First-principles data

formula; space group; system; method; remark; result; measured
Ti₃Pt₂Ga; P4/mmm; -; TM; -; energy of formation -0.8 eV per atom; -
K2NiF4-type Ca₂SiO₄; I4/mmm; -1% biaxial strain in the (100) plane; r²SCAN; -; "energy relative to the unstrained cell 2.316 meV/atom; mean in-plane stress, positive in tension -3.571 GPa"; -
ordered PbS₀.₈Se₀.₂; I4/mmm; -; PBEsol; -; lowest optical phonon at the zone centre (negative if imaginary) 25.86 cm⁻¹; -
Pt2Mo-type MoNi₂; -; -1.5% biaxial strain in the (001) plane; HSE06; without LO-TO splitting; top optical phonon 278 cm⁻¹; -
Mn₂PtSn; F-43m; -; WC; not the ground state; net moment 1.9 μB per atom; -
HfAgZn; P4/nmm; -; HSE06; -; calculated band gap 0.0 eV; -
Y3PdZn3Si2; P-62m; -; SCAN+rVV10; -; density of states within about 0.2 eV of the Fermi level 0.390 states/eV per atom; -
BaMnGa₂Ge; P4/mmm; -; r²SCAN; -; lowest optical phonon at the zone centre (negative if imaginary) 102.5 cm⁻¹; -
Ru₂Co₃; C2/m; -; rVV10; -; "density of states within about 0.4 eV of the Fermi level 1.310 states/eV per atom; spin polarisation near the Fermi level -29.07 %; largest spin moment on one atom 1.662 μB"; -
CdGaBiTe2Se2; C2; -; MVS; -; density of states within about 0.4 eV of the Fermi level 0.189 states/eV per atom; -
InGa₃AsBi₃; Amm2; +1% biaxial strain in the (001) plane; PBEsol; without LO-TO splitting; top optical phonon 210 cm⁻¹; -
K₂AuBi; Cmcm; -; HSE06; -; calculated band gap 1.4 eV; -
ordered NiGa₀.₅Al₀.₅; P4/mmm; -; LDA; -; volume 11 Å³ per atom; -
LuPd4In; F-43m; -; TASK; -; density of states within about 0.2 eV of the Fermi level 0.455 states/eV per atom; -
B₂Al₄P₅As; P3m1; -0.75% biaxial strain in the (0001) plane; PBEsol; without LO-TO splitting; top optical phonon 706 cm⁻¹; -
B₄As₃P; Cm; -; r²SCAN; -; "highest zone-centre vibration of the computed cell 745.1 cm⁻¹; energy of mixing from BAs and BP in the P63mc structure 12.52 meV/atom"; -
HfTi₃C₂N₂; I4/mmm; -; vdW-DF; -; volume 11 Å³ per atom; -
Ca₄Sn₂SeO₇; Pm; -; r²SCAN; -; "density 4.793 g/cm³; mean distance to the nearest neighbour 2.200 Å; lattice constant a 5.982 Å; lattice constant b 3.367 Å; lattice constant c 10.12 Å; β of the conventional cell 91.13 °"; -
Ca2Pt5AuAl4; Cmmm; +1.5% uniaxial strain along [001]; HSE06; without LO-TO splitting; top optical phonon 408 cm⁻¹; -
GeSi10C; P3m1; -3% biaxial strain in the (0001) plane; GFN1-xTB (tight binding); -; "energy relative to the unstrained cell 23.61 meV/atom; mean in-plane stress, positive in tension -6.163 GPa"; -
brookite TiO₂; -; +2.25% shear strain between [100] and [001]; rigid-ion Morse (force field); without LO-TO splitting; top optical phonon 864 cm⁻¹; unstrained TiO2 (rutile, P42/mnm): highest zone-centre phonon 826 cm⁻¹ (Raman-active B2g mode)
W2PtIr; Amm2; on the lattice of W2PtAg; r²SCAN+SOC; -; density of states within about 0.2 eV of the Fermi level 0.732 states/eV per atom; -
Ni₄In₇Sn; P-43m; -; SCAN; -; volume 19 Å³ per atom; -
LaSc₂Cu; P4mm; -; PBEsol; -; volume 23 Å³ per atom; -
LaYIn₂Sc₄Te₄; I4mm; -; r²SCAN; -; "density 5.828 g/cm³; mean distance to the nearest neighbour 3.035 Å; lattice constant a 6.280 Å; lattice constant c 16.58 Å; mean distance from Y to its 5 nearest neighbours 3.317 Å; mean distance from La to its 5 nearest neighbours 3.342 Å"; -
Ge7C; Amm2; +1.6% biaxial strain in the (001) plane; HSE06; -; volume 20 Å³ per atom; -
NaCa2InBr6; R3; -; r²SCAN; -; energy of formation -2.0 eV per atom; -
SnGeSi; Imm2; -; HSE06; -; calculated band gap 0.6 eV; -
Nb₃Mo₅; C2; -; r²SCAN; -; resistivity at 300 K 6 μΩ cm; -
K2CdSnS4; I-42m; +0.5% biaxial strain in the (110) plane; r²SCAN; -; static permittivity 9; -
Ga₄N₂PAs; P3m1; -; PBEsol; -; volume 16 Å³ per atom; -
PtCuNi₂; P4/mmm; -; PBEsol+DMFT; -; "largest lasting moment of a d shell in the paramagnet 0.354 μB; largest instantaneous moment of a d shell 1.040 μB; mass enhancement of the quasiparticles 2.001"; -